Computed values

## hexagonal TaN [P6_3/mmc]
GGA-PBE results
density of states N(E) averaged over approximately EF ± 0.2 eV: 0.170 states/eV per atom
mean Fermi speed: 4.088 10⁵ m/s
G_VRH: 214.2 GPa
Young's modulus E in the Hill approximation: 530.4 GPa
single-crystal elastic constant C11: 637.8 GPa
single-crystal elastic constant C12: 223.4 GPa
measured: TaN (hexagonal): Young's modulus 590 GPa

## HfSTe, freestanding sheet
GGA-PBEsol results
remark: doubtful
density of states N(E) averaged over approximately EF ± 0.2 eV: 0.230 states/eV per atom